DFT results

* Si_C near the interface of SiO₂ with the polar (0001) and (000-1) faces of 4H-SiC, 0.4 Å into the 4H-SiC from interface 2, the C face, (000-1), of 4H-SiC against SiO2, at a site bonded to 4 Si, Fermi level at the VBM of 4H-SiC, against Si and graphite: HSE06 hybrid DFT (remark: one site in one model; includes a wider rearrangement of the stack; not converged with the cell's size; not checked against measurements) formation energy (charge -2) 10.88 eV
* a-InGaZnO₄ at a low density of 4.75 g/cm³, In atom (neighbours O at 2.05, 2.07, 2.10, 2.18 and 2.28 Å; nearest metal Zn at 3.00 Å; 3.04 Å from the defect) at interstitial H (charge 0; as H on metal; nearest metals Zn at 1.7 Å, In at 2.6 Å, In at 2.8 Å, In at 3.0 Å and Ga at 3.2 Å): HSE06 on r2SCAN geometries (remark: a learned potential made the glass; the structure isn't a minimum in HSE06; this form is never the stable one in HSE06) net s spin on the atom (in its PAW sphere) -0.001 electrons, net p spin on the atom (in its PAW sphere) -0.001 electrons, net d spin on the atom (in its PAW sphere) 0.000 electrons
* O vacancy near the Al₂O₃/4H-SiC(0001) interface, 4.8 Å deep in a-Al₂O₃ on Si-face 4H-SiC (0001), interface 1, 4 Al neighbours: HSE06 hybrid DFT (remark: one site in one model) net spin moment (charge state 0) 0.00 μB, shortest distance across the vacancy, Al-Al (charge state 0) 2.55 Å
* layered hexagonal (held flat) GaN with Sc on 50% of the cation sites, clamped to the wurtzite phase's (0001) plane at +1% biaxial strain, one quasi-random Ga24Sc24N48 cell: DFT-LDA (remark: not checked against measurements) lattice constant a 3.392 Å, lattice constant c 4.569 Å
* BeO (wurtzite, P6_3mc), stress-free, single domain: r2SCAN+rVV10 clamped-ion piezoelectric constant e33 -0.59 C/m², internal-strain part of the piezoelectric constant e33 0.88 C/m², clamped-ion elastic constant C33 525 GPa
* an N dangling bond (backed by two Si) near the interface of Si3N4 on the polar faces of GaN, 2.7 Å into the amorphous Si3N4 from interface 1, the Ga face, (0001), of GaN against Si3N4, total charge 0, reaction: N-H + H′2 → N-H′ + HH′: r2SCAN+rVV10 (remark: one path at one site in one model; the bonds that change differ from those named; not checked against measurements) energy of the initial state relative to the neutral passivated site alone and H2 in the gas 1.79 eV, energy of the final state relative to the neutral passivated site alone and H2 in the gas 0.70 eV
* substitutional S at a lattice site 1.9 Å below the ferromagnetic Co(0001) surface: rev-vdW-DF2 (remark: this method missed its lab check on pure metals) substitution energy (S taken from gaseous H2S minus H2, Co returned to ferromagnetic solid Co) 0.72 eV, segregation energy (from the like site 4.0 Å deep, negative if this site is favored) 0.22 eV
* P42/nmc tetragonal ZrO₂ containing 6.25% cerium on the metal sites, epitaxial constraint: polar phase (001), biaxial strain -3%, orientation of lowest energy for this phase, 1 SQS, Zr₃₀Ce₂O₆₄: r2SCAN+rVV10 volume per cation site 33.31 Å³, mean in-plane stress (positive if tensile) -8.3 GPa
* an adlayer of CH on Al-terminated θ-CuAl2(001), 1.46 nm² cell: rev-vdW-DF2 (remark: the surface itself rearranges) work function (6.8 per nm²) 3.99 eV, mean Bader charge per adsorbate (6.8 per nm²) -2.10 e, work function (8.2 per nm²) 3.92 eV, mean Bader charge per adsorbate (8.2 per nm²) -2.09 e, work function (8.9 per nm²) 3.91 eV, mean Bader charge per adsorbate (8.9 per nm²) -2.09 e
* a shorted capacitor of polar (Pca21) HfO2 (001) between O-ended RuO2(100) electrodes, 8 cation planes thick, rutile RuO2 strained to fit the film, abrupt single-domain model, polarization counted from cubic fluorite: r2SCAN+rVV10 (remark: not checked against measurements) lower principal strain of the electrode to fit the film (positive if tensile) -4.4 %, higher principal strain of the electrode to fit the film (positive if tensile) -1.7 %
* amorphous InZnO_x (In/Zn = 2/1), O atom (bonded to 3 In and 1 Zn; to 4 In and 1 Zn without the defect; 3.99 Å from the defect) at an O vacancy (charge 0; the missing O was bonded to 3 In; nearest metals In at 1.7 Å, In at 1.8 Å, In at 2.8 Å, In at 3.3 Å and In at 3.7 Å): r2SCAN meta-GGA (remark: not checked against measurements; a learned potential made the glass; with the core hole its sign may differ) initial-state O 1s binding-energy shift (relative to its element's mean in the defect-free film) -0.04 eV, initial-state O 1s binding-energy shift (relative to the same atom without the defect) -0.21 eV
* amorphous In-Zn oxide (In:Zn = 5:1), O atom (of a hydroxyl; neighbours In at 2.26 Å (which has 6 O), In at 2.32 Å (5 O), In at 2.41 Å (6 O); H at 0.990 Å; 0.99 Å from the defect) at interstitial H (charge +1; as a hydroxyl; nearest metals In at 2.6 Å, In at 2.7 Å, In at 2.9 Å, In at 3.0 Å and In at 3.2 Å): r2SCAN meta-GGA (remark: not checked against measurements; a learned potential made the glass; without the cell's charged background, about 0.2 eV higher per unit of positive charge; with the core hole its sign may differ) initial-state O 1s binding-energy shift (relative to its element's mean in the defect-free film) 0.99 eV, initial-state O 1s binding-energy shift (relative to the same atom without the defect) 1.50 eV
* Ge(001) surface with a 2×1 surface unit cell and H termination, reaction BCl3(g) + H* → BCl2* + HCl(g) (exchange with a surface group; the two bonds swap partners) at a surface Ge atom, surface cell area 2.56 nm²: transition-state theory on rev-vdW-DF2//r2SCAN+rVV10 (remark: not checked against measurements) log10 of the rate of crossing the barrier in s⁻¹ (from the gas at 1 Torr, per free site, 300 °C) -6.9, log10 of the rate of crossing the barrier in s⁻¹ (from the gas at 1 Torr, per free site, 400 °C) -5.5, log10 of the rate of crossing the barrier in s⁻¹ (from the gas at 1 Torr, per free site, 500 °C) -4.4, log10 of the rate constant of crossing the barrier in s⁻¹ (from the adsorbed state, 300 °C) 2.2, log10 of the rate constant of crossing the barrier in s⁻¹ (from the adsorbed state, 400 °C) 3.9, log10 of the rate constant of crossing the barrier in s⁻¹ (from the adsorbed state, 500 °C) 5.1
* gas-phase dissociative ionization e⁻ + NHEt → MeCH=NH + H⁺ + 2 e⁻, parent molecule: ethylaminyl radical: ωB97M-V//ωB97X-D3(BJ) (remark: not checked against measurements) thermochemical threshold energy at 0 K 14.57 eV
* W (Im-3m), interstitial He at the 1/2⟨111⟩ edge dislocation, Burgers vector 1/2⟨111⟩, line along ⟨112⟩, glide plane (110), one defect per 7.7 Å of line: RPBE on PBEsol geometries (remark: the same calculation in r2SCAN missed its lab check) binding energy to the dislocation (positive if they attract) 3.14 eV
* Zr on Ta's site in amorphous Ta2N, mean over sites: RPBE on r2SCAN geometries (remark: not checked against measurements; a learned potential made the glass) substitution energy (against bulk Zr and bulk Ta) -0.54 eV
* gaseous PtOCl2, name: dichlorooxoplatinum: B2GP-PLYP-D3(BJ)//ωB97X-D3(BJ) (remark: the singlet is spin-contaminated, so the true gap may differ much; a ground state's spin is unsure) electronic energy of the singlet relative to the triplet -0.18 eV
* hydrogen-passivated Si₀.₅Ge₀.₅(100)-(2×1) surface with a single H on every dimer atom, reaction Si2H6 → SiH2(SiH3)* + H* (opening one of the surface's Si-Ge bonds), 10 Pa gas pressure, 1.22 nm² cell: transition-state theory on r2SCAN+rVV10 (remark: this method missed its lab check on sticking probabilities; one random arrangement of the alloy; with estimated vibrations) Arrhenius activation energy of the reaction from the adsorbed state (250 °C) 2.02 eV, log10 of the prefactor of the reaction from the adsorbed state in s⁻¹ (250 °C) 12.8, log10 of the rate constant of the reaction from the adsorbed state in s⁻¹ (250 °C) -6.6, log10 of the reverse rate constant in s⁻¹ (250 °C) -7.1, log10 of the reaction probability per collision (250 °C) -19.8
* Zr at the Σ11 (332)[1-10] symmetric tilt grain boundary in bcc Mo, areal solute density 1/0.93 nm⁻²: DFT (PBEsol) (remark: the same calculation in r2SCAN missed its lab check) segregation energy from a substitutional site in bulk Mo (negative if bound) (most stable site) -0.73 eV
* gas-phase reaction InH2(OEt) → InH + EtOH: transition-state theory on ωB97M-V//PBE0-D3(BJ) (remark: not checked against measurements) log10 of the high-pressure rate constant in s⁻¹ (200 °C) -7.7, log10 of the high-pressure rate constant in s⁻¹ (300 °C) -4.0, log10 of the high-pressure rate constant in s⁻¹ (400 °C) -1.5
* wurtzite GaN co-doped with Zn (4.17% of cation sites) and Nb (2.08% of cation sites), zero stress, one Ga₄₅Zn₂NbN₄₈ special quasirandom structure (SQS): DFT-LDA (remark: not checked against measurements) longitudinal sound speed along c at open circuit 7.95 km/s
* 4H-carborundum, boron–fluorine complex (B(C)–Fᵢ), 4H polytype, charge +1, spin 1/2, on the quasi-cubic site of C, about Cs symmetry, nucleus: C with 4 Si at 1.87 to 1.92 Å, 3.15 Å from the atom with the most spin, mean of 2 alike: r2SCAN on HSE06 geometries net spin on the atom (in its Voronoi cell) 0.032 electrons
* orthorhombic Pca2_1 HfO₂ with La and Gd on 6.25% and 6.25% of the cation sites and compensating V_O on 3.12% of the O sites, fully relaxed, one Hf₂₈La₂Gd₂O₆₂ SQS, uniform switching through the tetragonal P4_2/nmc structure: r2SCAN+rVV10 (remark: not checked against measurements; includes an atom's hop to another site) switching barrier 28.1 meV per formula unit, energy of the reversed state relative to the start, with the dopants left in place 4.3 meV per formula unit, spontaneous polarization (half the charge switched along c) 37.1 μC/cm²
* InF₃ (01-12) surface, reaction In* + F* + SiCl4(g) → InCl* + SiFCl3(g) at a top In atom (originally bonded to 6 F), surface unit cell of 1.17 nm²: ωB97M-V//r2SCAN+rVV10 (remark: not checked against measurements) reaction energy of the ligand's uptake -0.85 eV